Calculated properties

According to ωB97X-D3(BJ), gaseous MoO2(OH)⁺ (singlet, cation of: hydroxodioxomolybdenum) has a min. Mo-O distance (centre to ligand) of 1.641 angstrom, a maximum Mo–O distance (central atom to ligand) of 1.811 angstrom, a smallest ∠(O–Mo–O) of 106 degrees and a maximum O–Mo–O valence angle of 112 degrees.

At the ωB97X-D3(BJ) level, gaseous Mo(OH)4⁺ (doublet, cation of: tetrahydroxomolybdenum) shows a min. Mo-O distance (centre to ligand) of 1.807 angstrom, a maximum Mo–O distance (central atom to ligand) of 1.819 angstrom, a smallest ∠(O–Mo–O) of 102 degrees and a maximum O–Mo–O valence angle of 113 degrees.

According to ωB97X-D3(BJ), gaseous MoO(OH)2 (name: dihydroxooxomolybdenum) (remark: a ground state's spin is unsure) has a min. Mo-O distance (centre to ligand) of 1.662 angstrom, a maximum Mo–O distance (central atom to ligand) of 1.904 angstrom, a smallest ∠(O–Mo–O) of 113 degrees and a maximum O–Mo–O valence angle of 125 degrees.

At the ωB97X-D3(BJ) level, gaseous MoO2Cl2(NMe3)⁺ (doublet, in loosely held pieces, cation of: dichlorodioxo(trimethylamine)molybdenum) shows a minimum Mo-O distance of 1.662 angstrom, a minimum Mo-Cl distance of 2.219 angstrom and a Mo–N separation of 3.976 angstrom.

According to ωB97X-D3(BJ), gaseous MoOCl(OH)⁻ (doublet, anion of: chloro(hydroxo)oxomolybdenum) has a min. Mo-O distance (centre to ligand) of 1.676 angstrom, a maximum Mo–O distance (central atom to ligand) of 1.954 angstrom, a Mo–Cl separation of 2.351 angstrom, a bond angle ∠(Cl–Mo–O) of 119 degrees and an O-Mo-O bond angle of 122 degrees.

At the PBE0-D3(BJ) level, gaseous Mo(OiPr)5 shows a shortest Mo-O distance, centre to ligand of 1.842 angstrom, a max. Mo-O bond length (central atom to ligand) of 1.928 angstrom, an IAO net atomic charge on the central molybdenum atom of 1.74 e and a net atomic charge of the central molybdenum atom by Bader partitioning of 2.59 e.

According to ωB97X-D3(BJ), gaseous MoO2(OiPr)⁺ (singlet, cation of: isopropoxodioxomolybdenum) has a min. Mo-O distance (centre to ligand) of 1.650 angstrom, a maximum Mo–O distance (central atom to ligand) of 1.775 angstrom, a smallest ∠(O–Mo–O) of 106 degrees and a maximum O–Mo–O valence angle of 109 degrees.

According to PBE0-D3(BJ), gaseous MoO(OiPr)4 has a shortest Mo-O distance, centre to ligand of 1.667 angstrom, a max. Mo-O bond length (central atom to ligand) of 1.903 angstrom, an IAO net atomic charge on the central molybdenum atom of 1.86 e and a net atomic charge of the central molybdenum atom by Bader partitioning of 2.81 e.

According to ωB97X-D3(BJ), gaseous MoO2(OMe)⁺ (singlet, cation of: methoxodioxomolybdenum) has a min. Mo-O distance (centre to ligand) of 1.647 angstrom, a maximum Mo–O distance (central atom to ligand) of 1.783 angstrom, a smallest ∠(O–Mo–O) of 106 degrees and a maximum O–Mo–O valence angle of 110 degrees.

According to ωB97X-D3(BJ), gaseous MoO2(OMe) (name: methoxodioxomolybdenum) has a min. Mo-O distance (centre to ligand) of 1.681 angstrom, a maximum Mo–O distance (central atom to ligand) of 1.852 angstrom, a smallest ∠(O–Mo–O) of 113 degrees and a maximum O–Mo–O valence angle of 119 degrees.

At the PBE0-D3(BJ) level, gaseous [Mo(OH)5]2 (remark: a ground state's spin is unsure) shows a shortest Mo-O distance, centre to ligand of 1.848 angstrom, a max. Mo-O bond length (central atom to ligand) of 2.199 angstrom, an IAO net atomic charge on the central molybdenum atom of 1.83 e, a net atomic charge of the central molybdenum atom by Bader partitioning of 2.67 e and an internuclear distance between the central atoms of 3.438 angstrom.

According to PBE0-D3(BJ), gaseous [Mo(OEt)5]2 (remark: a ground state's spin is unsure) has a shortest Mo-O distance, centre to ligand of 1.872 angstrom, a max. Mo-O bond length (central atom to ligand) of 2.125 angstrom, an IAO net atomic charge on the central molybdenum atom of 1.75 e, a net atomic charge of the central molybdenum atom by Bader partitioning of 2.66 e and an internuclear distance between the central atoms of 3.317 angstrom.